Calculated properties

| compound | space group | system | theory | result |
|---|---|---|---|---|
| Sc<sub>2</sub>FeRh<sub>5</sub>B<sub>2</sub> | P4/mbm | Ta at the Sc position (Ta<sub>Sc</sub>), 1/8 substitution | PBEsol | density of electronic states g(E) within roughly 0.4 eV on either side of the Fermi level 0.508 states/eV per atom; spin polarization around the Fermi energy -25.66 %; total spin moment per cell 16.5 μ_B; maximum spin magnetic moment on a single atom 3.174 μ_B |
| Pd3Au2In2 | R-3m | Hg substituting for Au, 1 in 8 | PBEsol | density of electronic states g(E) within roughly 0.4 eV on either side of the Fermi level 0.343 states/eV per atom |